Simulation summary

reaction [WO(OH)3(H2O)2] + C2H5NO2 ⇌ [WO(C2H4NO2)(OH)2(H2O)] + 2 H2O in aqueous solution, ligand, in any protonation state: glycinate
functional: ωB97M-V/C-PCM//B3LYP-D4 with no outer waters
remark: not checked against measurements, and ωB97M-V/SMD's mean absolute error on binding constants is 9.3 log units
log10 of the equilibrium constant at 25 °C: 8.1